Dy4Se7 (space group Pban) was studied in r2SCAN meta-GGA, where its crystal density equals 7.60 g cm⁻³, its formation energy with respect to competing phases equals 61 meV per atom and its density of states at the Fermi level equals 0.22 per eV per atom. Within r2SCAN meta-GGA, a (110)-oriented Al8SbAs7 surface (space group F-43m) is found to have a surface energy σ of 0.80 J/m².